Within AM05, Ca2InGaN2 (calcium indium gallium nitride) in P4mm is found to have a theoretical energy gap of 0.00 eV. Within HSE, a thin (10-10)-oriented layer of Na3Ba3AsSb2 (about 7 Å thick (on the ordered crystal's own axes), with Sr for the outermost Ba) is found to have a theoretical energy gap of 0.54 eV. Within r²SCAN, the (11-20) surface plane of Ba-Pt compound Ba2Pt in R-3m (6.8 Å film) is found to have a theoretical energy gap of 0.00 eV. Within TM, a thin (10-10)-oriented layer of Au-Al compound Au5Al (about 13 Å thick ({11-20} on the underlying hexagonal axes)) is found to have a theoretical energy gap of 0.00 eV.